First-principles data

Ca2IrZnO6 in C2/m / PET-OMat-S (machine-learned potential) / shear modulus (Hill average): 41.82 GPa / Young's modulus (Hill average): 113.4 GPa / Poisson's ratio (Hill average): 0.355 / longitudinal speed of sound in a polycrystal: 5.599 km/s / transverse speed of sound in a polycrystal: 2.652 km/s / elastic Debye temperature: 386.8 K
ordered Nb0.375Ta0.625 in P4/mmm / MACE-MPA-0 (machine-learned potential) / shear modulus (Hill average): 25.37 GPa / Young's modulus (Hill average): 72.72 GPa / elastic constant C11: 234.8 GPa / elastic constant C12: 155.9 GPa / elastic constant C13: 154.9 GPa / elastic constant C33: 232.4 GPa
V2WRu3Si3 in Amm2 / PET-OMat-S (machine-learned potential) / shear modulus (Hill average): 81.81 GPa / Young's modulus (Hill average): 218.0 GPa / Poisson's ratio (Hill average): 0.333 / longitudinal speed of sound in a polycrystal: 6.034 km/s / transverse speed of sound in a polycrystal: 3.022 km/s / elastic Debye temperature: 420.1 K
ordered In0.75Al0.25P0.75As0.25 in Pmm2, same cell size and shape as Ga3AlP3As / PET-MAD-S 1.6 (machine-learned potential) / shear modulus (Hill average): 25.02 GPa / Young's modulus (Hill average): 70.96 GPa / Poisson's ratio (Hill average): 0.418 / longitudinal speed of sound in a polycrystal: 5.759 km/s / transverse speed of sound in a polycrystal: 2.162 km/s / elastic Debye temperature: 265.1 K
RbKZnTe in F-43m / PET-MAD-S 1.6 (machine-learned potential) / shear modulus (Hill average): 8.38 GPa / Young's modulus (Hill average): 21.35 GPa / elastic constant C11: 23.68 GPa / elastic constant C12: 11.78 GPa / elastic constant C44: 10.54 GPa / Poisson's ratio (Hill average): 0.274
W3Mo2Ru5 in P4/mmm / MACE-MPA-0 (machine-learned potential) / shear modulus (Hill average): 110.5 GPa / Young's modulus (Hill average): 292.5 GPa / elastic constant C11: 476.0 GPa / elastic constant C12: 153.6 GPa / elastic constant C13: 208.2 GPa / elastic constant C33: 399.6 GPa
TaNi2 in Fd-3m / EAM (force field) / shear modulus (Hill average): 70.67 GPa / Young's modulus (Hill average): 186.4 GPa / elastic constant C11: 248.9 GPa / elastic constant C12: 133.2 GPa / elastic constant C44: 80.81 GPa / Poisson's ratio (Hill average): 0.319
Ti2CoAl4 in Cm / PET-OMat-S (machine-learned potential) / shear modulus (Hill average): 47.02 GPa / Young's modulus (Hill average): 123.5 GPa / Poisson's ratio (Hill average): 0.313 / longitudinal speed of sound in a polycrystal: 6.465 km/s / transverse speed of sound in a polycrystal: 3.374 km/s / elastic Debye temperature: 454.9 K